| Compound | Symmetry | System | Method | Remark | Result |
|---|---|---|---|---|---|
| calcium pyroniobate | C2/m | +2% biaxial strain in the (001) plane, other dimensions held | DFT-PBEsol | - | energy relative to the unstrained cell 7.509 meV/atom; mean in-plane stress, positive in tension 3.946 GPa |
| Al6 As1 N5 | R3 | -1% biaxial strain in the (0001) plane | SevenNet-l3i5 (machine-learned potential) | - | energy relative to the unstrained cell 2.641 meV/atom; mean in-plane stress, positive in tension -3.528 GPa |
| intermetallic Co2Ni2Cu3 | Imm2 | -1% uniaxial strain along [001] | MACE-MPA-0 (machine-learned potential) | - | energy relative to the unstrained cell 0.813 meV/atom; uniaxial stress, positive in tension -2.338 GPa |
| Ca1 Ge1 N4 Si1 Zn1 | I-4 | +2% biaxial strain in the (001) plane | DFT-r2SCAN | - | energy relative to the unstrained cell 3.700 meV/atom; mean in-plane stress, positive in tension 2.483 GPa |
| B11 TiAg | - | -1.6% uniaxial strain along [110] | EAM (force field) | - | energy relative to the unstrained cell 0.614 meV/atom; uniaxial stress, positive in tension -0.578 GPa |
| Ag2 Se1 Te2 | C2/m | -4.5% biaxial strain in the (001) plane | DFT-r2SCAN | doubtful | energy relative to the unstrained cell 17.55 meV/atom |
| scandium carbide (Sc4C3) | I-43d | +0.5% biaxial strain in the (001) plane | DFT-PBEsol | - | energy relative to the unstrained cell 0.473 meV/atom; mean in-plane stress, positive in tension 1.293 GPa |
| strontium bismuth tin oxide (SrBi2SnO6) | R3 | -2.4% biaxial strain in the (10-10) plane, other dimensions held | DFT-PBEsol | - | energy relative to the unstrained cell 12.39 meV/atom; mean in-plane stress, positive in tension -5.259 GPa |
| ScRhGe | P-62m | -1.6% uniaxial strain along [11-20] | SevenNet-l3i5 (machine-learned potential) | - | energy relative to the unstrained cell 1.554 meV/atom; uniaxial stress, positive in tension -1.847 GPa |
| C7H8N4Te | P21 | -3% biaxial strain in the (010) plane | rVV10 | - | energy relative to the unstrained cell 0.851 meV/atom; mean in-plane stress, positive in tension -0.508 GPa |
| Ba2 Bi1 Li2 Sb1 | P-6m2 | +1.5% shear strain between [0001] and [11-20] | PET-MAD-S 1.6 (machine-learned potential) | - | energy relative to the unstrained cell 0.530 meV/atom; shear stress 0.350 GPa |
| intermetallic Pu3Sn | P4mm | +0.5% biaxial strain in the (100) plane | MACE-MPA-0 (machine-learned potential) | doubtful | energy relative to the unstrained cell 0.306 meV/atom; mean in-plane stress, positive in tension 0.377 GPa |
| Cd3 S1 Sn1 Te3 | P3m1 | +1.6% biaxial strain in the (11-20) plane, other dimensions held | MS0 | - | energy relative to the unstrained cell 2.983 meV/atom; mean in-plane stress, positive in tension 1.022 GPa |
| B2 W0.5Mo0.5 | - | -1% biaxial strain in the (001) plane | SevenNet-0 (machine-learned potential) | - | energy relative to the unstrained cell 2.550 meV/atom; mean in-plane stress, positive in tension -2.516 GPa |
| silicon diselenide | P21/c | -2% uniaxial strain along [010] | DFT-PBEsol | - | energy relative to the unstrained cell 0.527 meV/atom; uniaxial stress, positive in tension -0.297 GPa |
| magnesium niobium oxide (Mg3Nb6O11) | P-3m1 | -2.25% biaxial strain in the (0001) plane, other dimensions held | MACE-MPA-0 (machine-learned potential) | - | energy relative to the unstrained cell 14.29 meV/atom; mean in-plane stress, positive in tension -8.909 GPa |
| calcium bismuth oxide (CaBi2O6) | P-31m | +0.5% biaxial strain in the (10-10) plane | PET-MAD-S 1.6+D3(BJ) (machine-learned potential) | - | energy relative to the unstrained cell 0.321 meV/atom; mean in-plane stress, positive in tension 0.685 GPa |
| yttrium zirconate pyrochlore | - | +1.2% uniaxial strain along [001] | SevenNet-l3i5 (machine-learned potential) | - | energy relative to the unstrained cell 1.497 meV/atom; uniaxial stress, positive in tension 2.969 GPa |
| Ba1 La1 Nb1 O6 Zn1 | P1 | -3% uniaxial strain along [001], other dimensions held | DFT-PBEsol | - | energy relative to the unstrained cell 10.20 meV/atom; uniaxial stress, positive in tension -8.308 GPa |
| ordered AlP0.5As0.5 | R3m | -0.8% biaxial strain in the (10-10) plane | mBEEF | - | energy relative to the unstrained cell 1.628 meV/atom; mean in-plane stress, positive in tension -1.453 GPa |
| PdHF6 | C2/m | +0.75% biaxial strain in the (001) plane | optB88-vdW | - | energy relative to the unstrained cell 0.242 meV/atom; mean in-plane stress, positive in tension 0.416 GPa |
| lanthanum palladium aluminum silicide (La2Pd4Al3Si) | P-4m2 | +2.4% biaxial strain in the (100) plane, other dimensions held | rMS-RPBEl | - | energy relative to the unstrained cell 15.41 meV/atom; mean in-plane stress, positive in tension 5.144 GPa |
| rubidium ytterbium selenide (RbYbSe2) | R-3m | +1% biaxial strain in the (0001) plane | MACE-MPA-0 (machine-learned potential) | doubtful: it relaxed to a cell whose proportions differ from the given one's by over 8% | energy relative to the unstrained cell 0.753 meV/atom; mean in-plane stress, positive in tension 0.367 GPa |
| Cd1 Cu2 Ge1 Te4 | I-4 | -3% biaxial strain in the (001) plane | vdW-DF2 | - | energy relative to the unstrained cell 8.399 meV/atom; mean in-plane stress, positive in tension -1.412 GPa |
| neptunium nickel silicide (NpNi2Si2) | I4/mmm | +2.25% biaxial strain in the (110) plane, other dimensions held | SevenNet-0 (machine-learned potential) | - | energy relative to the unstrained cell 11.90 meV/atom; mean in-plane stress, positive in tension 5.575 GPa |
| magnesium gallate | Pnma | +1.12% shear strain between [100] and [010] | PET-OMAD-S (machine-learned potential) | - | energy relative to the unstrained cell 0.207 meV/atom; shear stress 0.614 GPa |
| ordered Cd0.5Zn0.5O | P3m1 | +1% uniaxial strain along [1-100], other dimensions held | DFT-PBEsol | - | energy relative to the unstrained cell 0.490 meV/atom; uniaxial stress, positive in tension 1.401 GPa |
| intermetallic Cd3In2Al | Cmmm | -1.2% biaxial strain in the (001) plane | DFT-r2SCAN | doubtful | energy relative to the unstrained cell 1.903 meV/atom |
| lithium orthovanadate | P2/c | -2% uniaxial strain along [010] | PET-MAD-S 1.6+D3(BJ) (machine-learned potential) | - | energy relative to the unstrained cell 1.779 meV/atom; uniaxial stress, positive in tension -3.638 GPa |
| V8Ta | I4/mmm | +1.5% biaxial strain in the (001) plane, other dimensions held | DFT-r2SCAN | doubtful | energy relative to the unstrained cell 7.723 meV/atom |
| niobium diarsenide | C2/m | +1.2% biaxial strain in the (001) plane | DFT-HSE06 | - | energy relative to the unstrained cell 5.375 meV/atom; mean in-plane stress, positive in tension 3.737 GPa |
| titanium manganese telluride (TiMnTe4) | P-3m1 | +3% biaxial strain in the (0001) plane | DFT (LDA) | - | energy relative to the unstrained cell 11.72 meV/atom; mean in-plane stress, positive in tension 2.502 GPa |